DFT results

Crystal	Symmetry	Case	Functional	Remark	Result
orthorhombic Ba4SnPbO8 (barium tin lead oxide)	Cmmm	-	r2SCAN+D3(BJ)	doubtful	orientationally averaged effective hole mass (harmonic average) 1.846 m_0
HfNCl	Pmmn	sheet, 1 layer	optB88-vdW	-	orientationally averaged effective hole mass (harmonic average) 0.416 m_0
rhombohedral In2ScAlO6 (indium scandium aluminum oxide)	R3	-	BLYP	-	orientationally averaged effective hole mass (harmonic average) 1.767 m_0
BN	Fmm2	sheet, 4 layers	non-SCC DFTB+LJ (tight binding)	-	orientationally averaged effective hole mass (harmonic average) 0.652 m_0
Li8Ge2SO7	Pm	-	vdW-DF	doubtful	orientationally averaged effective hole mass (harmonic average) 1.880 m_0
BaSnF4	P4/nmm	-	PBEsol+D3	-	orientationally averaged effective hole mass (harmonic average) 2.277 m_0
rhombohedral AsAu6PS6	R3	-	PBE+D3	-	orientationally averaged effective hole mass (harmonic average) 0.960 m_0
orthorhombic diantimony triselenide	Pnma	two-dimensional crystal, 1 layer	rSCAN	doubtful	orientationally averaged effective hole mass (harmonic average) 0.546 m_0
monoclinic AsCaMg2N	C2/m	-	LDA	-	orientationally averaged effective hole mass (harmonic average) 0.316 m_0
monoclinic As3Ga5P2	Cm	-	GLLB-SC	-	orientationally averaged effective hole mass (harmonic average) 0.171 m_0
triclinic GeHfO8SiSn	P-1	-	RPBE	-	orientationally averaged effective hole mass (harmonic average) 1.668 m_0; mixing enthalpy with respect to C2/m Sn2GeSiO8 and C2/m Hf2GeSiO8 9.013 meV/atom
rhombohedral intermetallic Hf2CoAuSn2	R3m	-	PBEsol	-	orientationally averaged effective hole mass (harmonic average) 0.454 m_0; Voigt–Reuss–Hill shear modulus 69.25 GPa; Hill Young's modulus EH 178.1 GPa; C11 226.1 GPa; C12 99.40 GPa
W3MoSe4Te4	Pm	-	PBEsol	-	orientationally averaged effective hole mass (harmonic average) 1.042 m_0
CdGeCl6	-	sheet	PBEsol	doubtful	orientationally averaged effective hole mass (harmonic average) 2.414 m_0
monoclinic HfTiS4 (hafnium titanium sulfide)	Pc	-	PBEsol	doubtful: the gap is so narrow that the bands may be inverted	orientationally averaged effective hole mass (harmonic average) 0.359 m_0
tetragonal BrCl5Rb2Sn	I4mm	-	PBEsol	doubtful	orientationally averaged effective hole mass (harmonic average) 1.221 m_0